Simulation summary

Within HSE06 (partly with r2SCAN force constants) + T-matrix and Boltzmann transport, Nb incorporated on the C sublattice in 4H-silicon carbide (space group P63mc, no. 186) (4H polytype, quasi-cubic (k) C site, charge +1, Nb relaxed off the site, no free-carrier scattering, 1e20 defects/cm³, averaged over directions) (remark: the same calculation in r2SCAN missed its lab check on dopants that give free carriers; the defect's scattering is probably a little low; from a small supercell, whose images affect the defect strongly) is found to have a phonon thermal conductivity at 200 K of 225 W/m·K, a phonon thermal conductivity at 400 K of 106 W/m·K and a phonon thermal conductivity at 600 K of 75.2 W/m·K.